HSE06 gives AuAg<sub>2</sub>SbTe<sub>3</sub> (Cc) a computed band gap of 0.90 eV. HSE06 predicts that LuSeO<sub>3</sub>F (P2<sub>1</sub>/m) has a computed band gap of 5.41 eV.